Calculated properties

With HSE06, we obtain for tetragonal Ag₂HgO₂ (silver mercury oxide) (space group I4/mmm, #139) a calculated energy gap of 0.0 eV.
With WC, we obtain for cubic lanthanum ferrite (pressurized to 2 GPa) a calculated energy gap of 0.0 eV.
With vdW-DF, we obtain for monoclinic GeN₄Si₂ (space group P2₁/m, #11) (+2% equibiaxial strain in (001)) a calculated energy gap of 3.7 eV.
With LDA, we obtain for monoclinic Al₂AsGa₂P₃ (space group Pm, #6) (+3.6% (100) biaxial strain, out-of-plane dimension fixed) a calculated energy gap of 0.8 eV.
With PBE, we obtain for tetragonal PbC₃ (lead carbide) (space group P4̄m2, #115) (cell parameters taken from GeC₃) a calculated energy gap of 0.0 eV.
With r2SCAN+rVV10, we obtain for monoclinic BiSb₃Se₂Te₄ (space group Cm, #8) ([010] axis strained by +2.25%, remaining dimensions unchanged) (remark: doubtful: the gap is so narrow that the bands may be crossed or inverted) a calculated energy gap of 0.1 eV.
Calculations on Ge3N4 (space group P31c) (at 8 GPa) with r2SCAN+D3(BJ) yield a calculated energy gap of 3.3 eV.
Calculations on hexagonal RbBiTe₂ (rubidium bismuth telluride) (space group P6₃/mmc, #194) with WC yield a calculated energy gap of 1.1 eV.